PBEsol predicts that a neutral As vacancy in Al3P2As (P3m1) (24-atom cell, from the pure elements) (remark: doubtful: it includes the strain energy of another functional's geometry) has an E_f of 3.52 eV.

optB88-vdW predicts that a neutral Te-site vacancy in S₂SeTeW₂ (#156) (24-atom host supercell, chemical potentials taken from the elemental phases) (remark: doubtful: it includes the strain energy of another functional's geometry) has an E_f of 1.01 eV.

LDA gives a neutral Se-site vacancy in Ge₃SSeTe (#156) (24-atom host supercell, chemical potentials taken from the elemental phases) an E_f of 2.34 eV.

PET-OMAD-S (machine-learned potential) predicts that a neutral Nb vacancy (site 2 of 2) in TaNb3N4 (P-6m2) (32-atom cell, from the pure elements) has an E_f of 2.98 eV.

MACE-MPA-0 (machine-learned potential) gives a neutral O-site vacancy (next to 3 Al and 1 Zn) in Al₄CdO₈Zn (#216) (28-atom host supercell, chemical potentials taken from the elemental phases) an E_f of 6.50 eV.

PBEsol predicts that a neutral W-site vacancy in Si₄TiW (#22) (36-atom host supercell, chemical potentials taken from the elemental phases) has an E_f of 2.65 eV.

SevenNet-0 (machine-learned potential) gives a neutral Te vacancy (site 3 of 5) in Bi2Sb2Te5Se (P1) (30-atom cell, from the pure elements) an E_f of 0.81 eV.

PBE gives a neutral Nb-site vacancy (site 1 of 2) in NbP₂Ta (#8) (24-atom host supercell, chemical potentials taken from the elemental phases) an E_f of 4.56 eV.

optB86b-vdW predicts that a neutral H interstitial in hexagonal-diamond Ge (P63/mmc) (36-atom cell, from the pure elements) (remark: doubtful: it includes the strain energy of another functional's geometry) has an E_f of 1.60 eV.

vdW-DF-C09 predicts that a neutral Sb-site vacancy (site 2 of 2) in a sheet of GeSb₂Se₄ (28-atom host supercell, chemical potentials taken from the elemental phases) (remark: doubtful: it includes the strain energy of another functional's geometry) has an E_f of 1.63 eV.

PBE predicts that a neutral Ru-on-Sb antisite defect in marcasite-type RuSb₂ (in the antimony-rich limit, using a cell of 24 atoms) (remark: doubtful: it includes the strain energy of another functional's geometry) has an E_f of 3.43 eV.

PET-MAD-S 1.6 (machine-learned potential) predicts that a neutral Pt-site vacancy in pyrite-type PtSb₂ (#205) (in the antimony-rich limit, using a cell of 24 atoms) has an E_f of 1.73 eV.

PBEsol predicts that a neutral Te interstitial in SeTeZn₂ (#156) (36-atom host supercell, chemical potentials taken from the elemental phases) (remark: doubtful: it includes the strain energy of another functional's geometry) has an E_f of 1.73 eV.

PBE+D3(BJ) gives a neutral S-on-Ta antisite defect in S₄TaW (#164) (36-atom host supercell, chemical potentials taken from the elemental phases) an E_f of 5.29 eV.

PBE gives a neutral Te-site vacancy in PbSeSnTe (#160) (28-atom host supercell, chemical potentials taken from the elemental phases) (remark: doubtful: it includes the strain energy of another functional's geometry) an E_f of 1.34 eV.

PBEsol gives a neutral As-on-Mg antisite defect in As₂MgP₄Zn₂ (#111) (36-atom host supercell, chemical potentials taken from the elemental phases) (remark: doubtful: it includes the strain energy of another functional's geometry) an E_f of 1.68 eV.

PBEsol gives a neutral Ni-on-Al antisite defect (site 2 of 2) in Al₂NiPt (#139) (32-atom host supercell, chemical potentials taken from the elemental phases) an E_f of 1.24 eV.

PBEsol predicts that a neutral O-site vacancy (site 2 of 5) in Ba₃Nb₂O₁₅Sr₂Ta₂ (#156) (24-atom host supercell, chemical potentials taken from the elemental phases) has an E_f of 6.30 eV.

PET-OMat-S (machine-learned potential) predicts that a neutral Cd-on-Zn antisite defect in CdS₂Zn (#115) (32-atom host supercell, chemical potentials taken from the elemental phases) has an E_f of 0.34 eV.

PBEsol predicts that a neutral O-site vacancy (next to 2 Si) in O₆Si₂Ti (#21) (36-atom host supercell, chemical potentials taken from the elemental phases) (remark: doubtful) has an E_f of 5.58 eV.

rev-vdW-DF2 gives a neutral S-on-W antisite (site 4 of 4) in W4Se5S3 (Cm) (24-atom cell, from the pure elements) (remark: doubtful: it includes the strain energy of another functional's geometry) an E_f of 4.98 eV.

r²SCAN+D3(BJ) gives a neutral Te vacancy (next to 3 Ti) in TiMoSe2Te2 (P3m1) (24-atom cell, from the pure elements) an E_f of 0.83 eV.

optB88-vdW predicts that a neutral Cd-site vacancy in CdTe₂Zn (#122) (32-atom host supercell, chemical potentials taken from the elemental phases) (remark: doubtful: it includes the strain energy of another functional's geometry) has an E_f of 1.89 eV.

PBE+D3(BJ) predicts that a neutral S-on-Se antisite defect (site 1 of 2) in Pt₃S₂Se₄ (#146) (36-atom host supercell, chemical potentials taken from the elemental phases) has an E_f of -0.10 eV.